| formula | space group | case | method | remark | vertical emission energy for radiative capture of a hole by the defect in charge state -2 [eV] | E_abs for hole photoemission to the valence band from q = -1 (vertical) [eV] |
|---|---|---|---|---|---|---|
| monoclinic hafnium oxide | P2_1/c | point defect C_i, total spin moment of 1 μB in the -1 charge state and 0 μB in the -2 charge state, with a metastable structure in the -1 charge state | DFT-HSE06 | one charge is never the lowest (negative U); the host also self-traps holes; such energies were too low in their lab check | 2.26 | 4.56 |